Computed values

crystal, symmetry, case, theory, remark, result
rhombohedral InSbTe3, R3m, -, LDA, doubtful, density of states N(E) averaged over approximately EF ± 0.2 eV 0.176 states/eV per atom
orthorhombic FeCo3, Cmmm, "(001) biaxial strain, ε∥ = +2.4%, ε⊥ = 0", LDA, -, density of states N(E) averaged over approximately EF ± 0.2 eV 1.587 states/eV per atom; avg. Fermi velocity vF 2.227 10⁵ m/s; spin polarisation of the electronic states near the Fermi level -5.94 %; maximum spin magnetic moment on a single atom 2.015 μB; elastic strain energy 13.02 meV per atom; mean in-plane normal stress in the tension-positive convention 8.984 GPa
PdNi3, P4/mmm, -, SCAN, -, density of states N(E) averaged over approximately EF ± 0.2 eV 1.179 states/eV per atom; avg. Fermi velocity vF 3.023 10⁵ m/s; spin polarisation of the electronic states near the Fermi level -72.18 %; maximum spin magnetic moment on a single atom 0.796 μB
trigonal Ge2C, P-3m1, using the Si2C cell parameters, PBE, -, density of states N(E) averaged over approximately EF ± 0.2 eV 0.274 states/eV per atom